Computed values

We ran DFT-LDA on a cell of 16 MgO formula units in the NaCl structure with 2 Ca substituting for Mg (one quasi-random cell, stress-free, space group Fmmm, pseudocubic axes a ≤ b ≤ c, single domain at 0 K and fixed strain) (remark: the same calculation in r2SCAN+rVV10 missed its lab check; r2SCAN+rVV10 misses the rise in permittivity seen in real (Be,Mg)O films) and found that its average static dielectric constant is 11.3, its static dielectric tensor component εaa is 11.3, its b-axis static k value is 11.3 and its static dielectric constant along c is 11.4.
We ran r2SCAN meta-GGA on HfO2:Ni (Pca2₁, 3.12% cation-site substitution, 1.56% of O sites vacant for charge balance) (fully relaxed Hf31NiO63 supercell, one special quasi-random structure) (remark: not checked against measurements) and found that its Hill-averaged bulk modulus is 213 GPa and its shear modulus G (VRH) is 110 GPa.